## PbO (plumbous oxide), two-dimensional crystal, +1% uniaxial strain along a shortest lattice vector
SevenNet-0+D3(BJ) (machine-learned potential) results
elastic strain energy: 0.395 meV/atom
in-plane uniaxial stress (+ tensile, − compressive): 0.383 N/m

## monoclinic InN5Sc4 [C2/m], +2% biaxial strain in the (001) plane
SevenNet-l3i5 (machine-learned potential) results
elastic strain energy: 10.58 meV/atom
mean in-plane stress σ∥ (positive = tensile): 6.870 GPa